cubic boron arsenide(1 1 0) (22.0 Å slab) was studied in DFT-LDA, where its ionization energy equals 5.31 eV.

Within TM, a sheet of Ga2TeS (remark: doubtful) is found to have an ionization energy of 4.92 eV.

A neutral Se vacancy (V_Se) in a sheet of HgSe (mercuric selenide) (32 atoms/cell) was studied in r2SCAN+rVV10 (remark: doubtful), where its ionization energy equals 5.46 eV.

Within DFT (r2SCAN), ordered InCl0.6I0.4(0 1 0) (C2/m) (9.5 Å slab) is found to have an ionization energy of 5.31 eV.

A 2D form of hafnium titanium selenide (Hf2TiSe6) (P-31m) (4-layer slab) was studied in MS1, where its ionization energy equals 5.53 eV.

A (0 1 0)-oriented surface of sodium chromium fluoride (Na2CrF4) (P2_1/c) (18.7 Å slab) was studied in SCAN+rVV10, where its ionization energy equals 2.84 eV.

A 2D form of ordered Hf0.5Ti0.5S0.5Se1.5 (C2/m) (2-layer slab) was studied in r2SCAN+D3(BJ), where its ionization energy equals 5.67 eV.

Within r2SCAN+D3(BJ), a sheet of SnPt3S8 (P2/m) (2 layers) is found to have an ionization energy of 6.27 eV.

Within DFT (r2SCAN), a thin film exposing the (11-20) face of strontium copper arsenide (SrCuAs) (with a thickness of about 8 Å, orientation given in the ordered crystal's own axes) is found to have an ionization energy of 3.29 eV.

Within SCAN, AtO6RhSr(11-20) (P312) (5.4 Å slab) is found to have an ionization energy of 5.48 eV.

Within hybrid DFT (HSE06), a (10-10)-oriented surface of sodium thallium chromium chloride (NaTl2CrCl6) (P-3m1) (17.9 Å slab) is found to have an ionization energy of 7.42 eV.

A thin film exposing the (100) face of PdF4 (palladium tetrafluoride) (t ≈ 12 Å, outermost F atoms replaced with Br) was studied in vdW-DF3-opt2, where its ionization energy equals 7.58 eV.